First-principles data

(NH<sub>2</sub> + H)/Si(100)-(2×1) with one pair on every dimer and all pairs oriented alike along the row, band of the wag of CH2 bonded to C and N (mixed with the umbrella of CH3 bonded to C; 3 modes per cell) at the reacting site after the step N-H* + Hf(NEtMe)4 → N-Hf(NEtMe)3* + HNEtMe, supercell cross-section 1.2 nm² by r²SCAN+rVV10 (remark: the product may have lower forms) → share of the named motion in the band 54 %
α-cristobalite SiO<sub>2</sub>(101) surface with 4.9 single silanol groups per nm², band of the antisymmetric Si-C stretch of CH3 bonded to Si (mixed with the skeletal bend at Si bonded to two C, Cl and O; rock of CH3 bonded to Si; one mode per cell) at the reacting site after the step O-H* + SiMe3Cl → O-SiMe2Cl* + CH4, supercell cross-section 1.6 nm² by r²SCAN+rVV10 (remark: the product may have lower forms) → share of the named motion in the band 59 %
Mo(110) (clean), band of the umbrella of CH3 bonded to C (mixed with the antisymmetric deformation of CH3 bonded to C; the higher in wavenumber of 2 such; one mode per cell) at the reacting site after the step ZnEt2 → ZnEt* + Et*, supercell cross-section 1.1 nm² by r²SCAN+rVV10 (remark: the product may have lower forms) → share of the named motion in the band 47 %
Rh(111) (clean), band of the skeletal bend at C bonded to Ni, O and Rh (mixed with the antisymmetric Ni-C stretch of C bonded to Ni, O and Rh; the lower in wavenumber of 2 such; one mode per cell) at the reacting site after the step Ni(CO)4 → Ni(CO)3* + CO*, supercell cross-section 1.0 nm² by r²SCAN+rVV10 (remark: the product may have lower forms) → share of the named motion in the band 37 %
saturated AlN(10-10) with one Al–NH<sub>2</sub> bond per topmost Al and one N–H bond per topmost N, band of the rock of CH3 bonded to C (mixed with the rock of CH2 bonded to C and N; the lower in wavenumber of 2 such; 2 modes per cell) at the reacting site after the step N-H* + Hf(NEtMe)4 → N-Hf(NEtMe)3* + HNEtMe, supercell cross-section 0.9 nm² by r²SCAN+rVV10 (remark: noisy force constants; the product may have lower forms) → share of the named motion in the band 47 %
amorphous HfO<sub>2</sub> surface with 6.7 OH groups per nm², band of the symmetric Hf-O stretch of OH bonded to two Hf (mixed with the Hf-O stretch of OH bonded to Hf; one mode per cell) at the reacting site before the step O-H* + HfCl4 → O-HfCl3* + HCl, supercell cross-section 1.2 nm² by r²SCAN+rVV10 (remark: one small patch, and a learned potential made the glass; less sure, as it couples to atoms that were held) → share of the named motion in the band 52 %
Ru(0001) (clean), band of the skeletal bend at W bonded to five F and three Ru (mixed with the Ru-F stretch of F bonded to Ru and W; the higher in wavenumber of 2 such; one mode per cell) at the reacting site after the step WF6 → WF5* + F*, supercell cross-section 1.0 nm² by r²SCAN+rVV10 (remark: the product may have lower forms) → share of the named motion in the band 46 %
β-Si3N4(0001) with 6.0 NH2 and 6.0 NH per nm², band of the bend of CH bonded to two C and Ru (mixed with the C-C stretch of CH bonded to two C and Ru; the 2nd highest in wavenumber of 4 such; one mode per cell) at the reacting site after the step N-H* + Ru(EtCp)(dmpd) → N-Ru(EtCp)* + Hdmpd (dmpd = 2,4-dimethylpentadienyl), 1.5 nm² cell by r²SCAN+rVV10 (remark: the product may have lower forms) → share of the named motion in the band 47 %
O/Ir(111) at θ = 1/4 ML, fcc hollow sites, (2×2), band of the scissor of CH2 bonded to C and Ir (mixed with the antisymmetric deformation of CH3 bonded to Pt; one mode per cell) at the reacting site after the step Pt(MeCp)Me3 → C9H15Pt* + H* (Pt(MeCp)Me3 dissociates at a C-H bond of the ring's methyl), supercell cross-section 1.0 nm² by r²SCAN+rVV10 (remark: the product may have lower forms) → share of the named motion in the band 38 %
4H-SiC(0001) with 1 ML of OH atop the surface Si atoms, band of the bend of OH bonded to Hf and Si (mixed with the rock of CH3 bonded to N; the lower in wavenumber of 2 such; one mode per cell) at the reacting site after the step O-H* + Hf(NMe2)4 → O-Hf(NMe2)3* + HNMe2, supercell cross-section 1.0 nm² by r²SCAN+rVV10 (remark: an idealized termination; the product may have lower forms) → share of the named motion in the band 62 %